DFT results

Formula, Symmetry, measured, Functional, Anisotropic Eliashberg T_c (r2SCAN) [K]
Sr3Hg2, P4/mbm, -, anisotropic Eliashberg theory in r2SCAN, 0.2
MnP-type RhAs, -, superconducting temperature 0.58 K (B31), anisotropic Eliashberg theory in r2SCAN, 0.8
molybdenum hydride (MoH2), No. 225, -, anisotropic Eliashberg theory in r2SCAN, 12.6
intermetallic HfZrCu, No. 46, -, anisotropic Eliashberg theory in r2SCAN, 10.3
intermetallic Pd2AgCd, No. 139, -, anisotropic Eliashberg theory in r2SCAN, 0.0
lithium palladium antimonide (Li2PdSb), No. 216, -, anisotropic Eliashberg theory in r2SCAN, 0.4
intermetallic SrAl4, No. 139, -, anisotropic Eliashberg theory in r2SCAN, 0.1
LiSn2As2, R-3m, -, anisotropic Eliashberg theory in r2SCAN, 2.8
calcium gallium silicide (CaGaSi), No. 187, -, anisotropic Eliashberg theory in r2SCAN, 8.7
B2 CuBe, -, -, anisotropic Eliashberg theory in r2SCAN, 0.0
intermetallic Li3MgSn4, No. 123, -, anisotropic Eliashberg theory in r2SCAN, 1.3
LuYHg2, Fm-3m, -, anisotropic Eliashberg theory in r2SCAN, 0.5
intermetallic LaTh2, No. 164, -, anisotropic Eliashberg theory in r2SCAN, 8.2
titanium vanadium molybdenum boride (TiVMoB2), No. 26, -, anisotropic Eliashberg theory in r2SCAN, 0.0
intermetallic Li5Tl2, No. 166, -, anisotropic Eliashberg theory in r2SCAN, 1.3
α-YC2, -, "superconducting temperature 3.88 K (CaC2 type (C11a), body-centred tetragonal, polycrystal, arc-melted, magnetic susceptibility)", anisotropic Eliashberg theory in r2SCAN, 3.3